Q: What does r2SCAN+rVV10 give for planar-constrained hexagonal h-GaN with 16.7% of the cations replaced by B (clamped to the wurtzite phase's (0001) plane at 0% biaxial strain, one quasi-random Ga40B8N48 cell)?
A: The average Bader charge of Ga is 1.68 e, the average Bader charge of B is 2.28 e and the average Bader charge of N is -1.78 e.

Q: What does r2SCAN+rVV10 give for zinc blende GaN co-doped with 33.3% Mg and 16.7% Nb on the cation sites (stress-free, one quasi-random Ga24Mg16Nb8N48 cell)?
A: The average Bader charge of Ga is 1.62 e, the average Bader charge of Nb is 2.31 e, the average Bader charge of Mg is 1.69 e and the average Bader charge of N is -1.76 e.

Task: estimate the r2SCAN+rVV10 result for Gd-substituted wurtzite Ga₀.₇₅Sc₀.₂₅N (16.7% cation-site substitution) (stress-free, one quasi-random Ga28Sc12Gd8N48 cell).
Answer: average Bader charge of Ga 1.62 e, average Bader charge of Gd 1.89 e, average Bader charge of Sc 1.89 e and average Bader charge of N -1.73 e

Q: What does r2SCAN+rVV10 give for Hf₀.₅Zr₀.₅O₂ in the tetragonal P42/nmc structure with Ga replacing 6.25% of the cations, charge-balanced by vacancies on 1.56% of the O sites (clamped to the polar phase's (111) plane at +1% biaxial strain, in its own lowest orientation, one quasi-random Hf15Zr15Ga2O63 cell) (remark: the tetragonal cell is distorted, and is tetragonal only on average)?
A: The average Bader charge of Ga is 1.99 e, the average Bader charge of Hf is 2.73 e, the average Bader charge of Zr is 2.69 e and the average Bader charge of O is -1.35 e.

Task: estimate the r2SCAN+rVV10 result for wurtzite GaN with Nd on 33.3% of the cation sites (stress-free, one quasi-random Ga32Nd16N48 cell).
Answer: average Bader charge of Ga 1.60 e, average Bader charge of Nd 1.86 e and average Bader charge of N -1.69 e

Q: What does r2SCAN+rVV10 give for zinc blende GaN co-doped with 16.7% Zn and 16.7% Ti on the cation sites (stress-free, one quasi-random Ga32Zn8Ti8N48 cell)?
A: The average Bader charge of Ga is 1.65 e, the average Bader charge of Ti is 2.03 e, the average Bader charge of Zn is 1.11 e and the average Bader charge of N is -1.62 e.

Q: What does r2SCAN+rVV10 give for sphalerite-structure Al₀.₈₃Sc₀.₁₇N:Ga (33.3 at.% of cations) (stress-free, one quasi-random Al24Ga16Sc8N48 cell)?
A: The average Bader charge of Ga is 1.62 e, the average Bader charge of Sc is 1.87 e, the average Bader charge of Al is 2.49 e and the average Bader charge of N is -2.10 e.

Task: estimate the r2SCAN+rVV10 result for GaN (wurtzite), Be content 12.5% and Sn content 12.5% of cation sites (stress-free, one quasi-random Ga36Be6Sn6N48 cell).
Answer: average Bader charge of Ga 1.65 e, average Bader charge of Sn 2.04 e, average Bader charge of Be 1.73 e and average Bader charge of N -1.71 e